First-principles data

## TiSrO3 (space group R3m), (11-20) biaxial strain, ε = +2.25%
PBE results
remark: doubtful: the cells may differ in a second way, such as a distortion that only some of them made, so their differences needn't come from the stated change
strain-induced change in total energy: 9.408 meV atom⁻¹

## Ni4CoSi10 (space group Immm)
r2SCAN+rVV10 results
remark: doubtful: it includes the strain energy of another functional's geometry
formation enthalpy: -0.41 eV atom⁻¹

## EuPt4B (space group P6/mmm)
PBE+U results
net spin moment: 1.16 μB/atom

## PdCo2Fe2 (space group I4mm), (100) biaxial strain, ε = +1.5%
EAM (force field) results
strain-induced change in total energy: 1.925 meV atom⁻¹
half-trace of the in-plane stress tensor (compression negative): 1.759 GPa